Calculated properties

Calculations on ordered PbS0.2Se0.4Te0.4 in R3m with PET-MAD-S 1.6 (machine-learned potential) yield a formation energy of -0.6 eV per atom.